formula; space group; expt.; functional; remark; result
orthorhombic Hf2KO6Y; Amm2; -; PBEsol; -; "density 7.115 g/cm³; mean distance to the nearest neighbour 2.126 Å; lattice constant a 8.174 Å; lattice constant b 5.688 Å; lattice constant c 5.833 Å; mean distance from the O site to its first shell of neighbours 2.142 Å"
tetragonal C2VZr; P4/nmm; -; PBEsol; -; "density 6.338 g/cm³; mean distance to the nearest neighbour 2.078 Å; lattice constant a 3.153 Å; lattice constant c 8.757 Å; mean distance from the V site to its 6 nearest neighbours 2.173 Å"
tetragonal Fe2Pd; I4/mmm; -; PBEsol; -; "density 9.560 g/cm³; mean distance to the nearest neighbour 2.577 Å; lattice constant a 2.599 Å; lattice constant c 11.22 Å; mean distance from the Pd site to its 12 nearest neighbours 2.633 Å"
monoclinic Hg; C2/m; Hg (solid, R-3m): density = 14.26 g/cm³ (single crystal, 227 K); PBE; doubtful; "density 10.97 g/cm³; mean distance to the nearest neighbour 3.422 Å; lattice constant b 3.536 Å; lattice constant c 8.587 Å; shortest distance from Hg to another atom 3.401 Å"
monoclinic HgMg3S3Te; Cm; -; PBEsol; -; "density 4.062 g/cm³; mean distance to the nearest neighbour 2.512 Å; lattice constant a 15.28 Å; lattice constant b 4.210 Å; lattice constant c 7.140 Å; β of the conventional cell 117.7 °"
trigonal ordered Mg0.25Zn0.75S; P3m1; -; PBEsol; -; "density 3.612 g/cm³; mean distance to the nearest neighbour 2.334 Å; lattice constant a 3.832 Å; lattice constant c 12.60 Å; mean distance from the Mg site to its 4 nearest neighbours 2.405 Å"
orthorhombic NbSi8Ta2Zr; Amm2; -; r2SCAN; -; "density 6.956 g/cm³; mean distance to the nearest neighbour 2.520 Å; lattice constant a 7.175 Å; lattice constant b 3.578 Å; lattice constant c 14.33 Å; mean distance from the Ta site to its 10 nearest neighbours 2.712 Å"
orthorhombic CdHg2S3; C222; -; LDA; -; "density 6.868 g/cm³; mean distance to the nearest neighbour 2.510 Å; lattice constant a 5.817 Å; lattice constant b 17.45 Å; lattice constant c 5.811 Å; mean distance from the S site to its 4 nearest neighbours 2.518 Å"
monoclinic Cl2S3; P2_1/c; -; r²SCAN+D3(BJ); -; "density 2.372 g/cm³; mean distance to the nearest neighbour 2.095 Å; lattice constant a 6.812 Å; lattice constant b 7.459 Å; lattice constant c 10.46 Å; β of the conventional cell 118.3 °"
trigonal Li3Mg5; P3m1; -; PBE; -; "density 1.355 g/cm³; mean distance to the nearest neighbour 3.088 Å; lattice constant a 3.155 Å; lattice constant c 20.23 Å; mean distance from the Mg site to its 12 nearest neighbours 3.147 Å"
rhombohedral IrRu; R-3m; -; PBEsol; -; "density 17.77 g/cm³; mean distance to the nearest neighbour 2.685 Å; lattice constant a 2.685 Å; lattice constant c 13.18 Å; mean distance from the Ru site to its 12 nearest neighbours 2.686 Å"
tetragonal AsKV; P4/nmm; -; PBEsol; -; "density 3.406 g/cm³; mean distance to the nearest neighbour 2.729 Å; lattice constant a 3.845 Å; lattice constant c 10.88 Å; mean distance from the V site to its 4 nearest neighbours 2.486 Å"
Au2SbCl; R3m; -; PBEsol; -; "density 8.977 g/cm³; mean distance to the nearest neighbour 2.480 Å; lattice constant a 3.830 Å; lattice constant c 24.08 Å; mean distance from the Sb site to its 4 nearest neighbours 2.611 Å"
Co2Fe3; R-3m; -; PBE; -; "density 8.232 g/cm³; mean distance to the nearest neighbour 2.498 Å; lattice constant a 2.558 Å; lattice constant c 30.47 Å; mean distance from the Fe site to its 12 nearest neighbours 2.539 Å"
orthorhombic Si4TaZr; F222; -; PBEsol; -; "density 7.011 g/cm³; mean distance to the nearest neighbour 2.590 Å; lattice constant a 4.925 Å; lattice constant b 8.434 Å; lattice constant c 8.771 Å; mean distance from the Ta site to its 10 nearest neighbours 2.754 Å"
hexagonal ordered W0.75Mo0.25Se2; P-6m2; -; r²SCAN+rVV10; -; "density 8.566 g/cm³; mean distance to the nearest neighbour 2.530 Å; lattice constant a 3.301 Å; lattice constant c 26.27 Å; mean distance from the Se site to its 3 nearest neighbours 2.530 Å"